Computed values

With DFT-r2SCAN, we obtain for HfTiPtS6 (hafnium titanium platinum sulfide) [Cm, no. 8] a calculated smallest direct gap of 0.989 eV. Calculations on MgCdS2 (magnesium cadmium sulfide) [P3m1, no. 156] (+2% biaxial strain in the (10-10) plane) with DFT (LDA) yield a mean electron effective mass of 0.18 m_e. With MS2, we obtain for Ba2SrIrO6 (barium strontium iridium oxide) [Fm-3m, no. 225] a largest spin moment on one atom of 1.605 μB. Calculations on CoPd2 intermetallic [Immm, no. 71] with DFT-PBEsol yield a magnetocrystalline anisotropy (positive for an easy axis) of 0.011 meV/atom, a magnetocrystalline anisotropy per volume (positive for an easy axis) of 0.133 MJ/m³, an orbital moment of the most magnetic element of 0.097 μB, a Poisson's ratio (Hill average) of 0.320, a longitudinal speed of sound in a polycrystal of 5.353 km/s and a transverse speed of sound in a polycrystal of 2.752 km/s. With DFT-PBEsol, we obtain for U4ReOsAl6 intermetallic [P-3m1, no. 164] a volume of 17.6 Å³/atom. With r2SCAN+D3(BJ), we obtain for C4H15B11Br6Ge [P-1, no. 2] a formation energy of -0.35 eV/atom. Calculations on ZrNb3N4 (zirconium niobium nitride) [Pm-3m, no. 221] (on the lattice of ZrSc3N4) with LDA (VWN) yield a density of states within about 0.2 eV of the Fermi level of 0.518 states/eV per atom. With PET-OMat-S (machine-learned potential), we obtain for Ba4Ni intermetallic [Fdd2, no. 43] a volume of 51.4 Å³/atom. With DFT-PBEsol, we obtain for TiNbAl6 intermetallic [Cmme, no. 67] (at 8 GPa) a reflectance at 589 nm of 51.23 %, an extinction coefficient at 589 nm of 2.642, a refractive index at 193 nm of 1.204 and an extinction coefficient at 193 nm of 3.241. Calculations on F3Kr [P21/c, no. 14] (at 1.5 GPa) with r2SCAN+D3(BJ) (remark: without LO-TO splitting) yield a highest zone-center phonon frequency of 586 cm-1. With optB88-vdW, we obtain for Au4Hg3 intermetallic [Immm, no. 71] a density of states within about 0.2 eV of the Fermi level of 0.294 states/eV per atom. With WC, we obtain for K2MoOCl5 [I4mm] (-2% uniaxial strain along [100]) a net magnetic moment of 0.11 μB/atom.